Calculated properties

HSE06-D3(BJ)//r2SCAN+rVV10 predicts that the reaction O-H* + Mg(EtCp)2 → O-Mg(EtCp)* + EtCpH (first ligand exchange) on α-cristobalite SiO₂(101) surface with 4.9 single silanol groups/nm² (A_cell = 1.63 nm²) (remark: not checked against measurements; a ligand has slipped in that state) has an E_ads before reaction (negative = bound) of -1.09 eV.
DFT-PBEsol predicts that an ordered alloy with germanium at a site fraction x = 1/16 on the copper sublattice of Cu in No. 225 (Cu₁₅Ge, no net charge, symmetry Im-3m, stretched along [110], other stresses zero) has a true stress in tension at 8.1% strain of 4.92 GPa, a true stress in tension at 8.8% strain of 4.75 GPa and a true stress in tension at 10% strain of 4.32 GPa.
a mean-field microkinetic model on rev-vdW-DF2 (worse than guessing on published processes) predicts that the Pt(acac)2/H₂ thermal ALD process for Pt on Pt(111) (doses: 10 Pa for 2 s then 100 Pa for 10 s, with 5 s purges, acac: acetylacetonate) (remark: this model missed its lab check; the model has no sink for the precursor's carbon, so any that stays limits growth; the precursor may go on decomposing, so the real window may end far lower; the film may be impure; the window has gaps) has an ALD window start temperature (temperature scan 50 to 400 °C) of 150 °C.
r2SCAN+rVV10 predicts that the reaction WF5* → WF4* + F* (further dissociation; following WF6 → WF5* + F*; the grafted W is bonded to two O of the surface) on adsorbate-free monoclinic HfO₂(1̄11) (in-plane supercell area 1.31 nm²) (remark: the saddle may be that of another motion) has a d(W–F) at the TS (bond cleaved) of 3.84 angstrom and a lower bound on the imaginary mode frequency at the first-order saddle point of 66 cm⁻¹.
RPBE ΔSCF on r2SCAN+rVV10 geometries predicts that an N atom (in C9H24N3Ti; bonded to 2 C and Ti; one of 2 alike) of reacted Ti(NEtMe)4 (split into C9H24N3Ti (on Si and Ti) and C3H8N (on Ti)) on pristine C54 TiSi₂(001) (surface concentration Γ = 0.64 nm⁻²) (remark: not checked against measurements; the thin slab distorts; the surface is metastable, as it has a lower form; other products may be lower) has a core-level N 1s binding-energy shift (relative to N bonded to 2 C and Ti in gaseous Ti(NEtMe)4, after adding the adsorbate-free surface's work function) of -1.07 eV.
BEEF-vdW on rev-vdW-DF2 geometries predicts that an ordered monolayer of the amine C8H19N (R-NH2 → RNH2*, R = octyl) on unfunctionalized MgO(100) (Γ = 4.55 molecules nm⁻², 2/cell) (remark: not checked against measurements) has a monolayer formation energy per molecule from the uncoated substrate and the vapor (negative values favorable) of -0.92 eV.
DFT-PBEsol gives substitutional Au (Nb site) at the 1/2⟨111⟩ dislocation of screw character in Nb in No. 229 (Burgers vector b = 1/2⟨111⟩, ξ = ⟨111⟩, linear defect density of 1 per 8.5 Å) a distance between Au and its closest neighboring atom in the bulk of 2.85 angstrom and a Löwdin charge of Au in the bulk of 0.64 e.
RPBE//rev-vdW-DF2 predicts that CF₃C(O)CC(CF₃)O adsorbed on the Rh(100) surface (remark: the same calculation in rev-vdW-DF2 missed its lab check) has a formation energy (gas-phase reference states: H₂O, CH₄, HF, H₂) of 11.52 eV.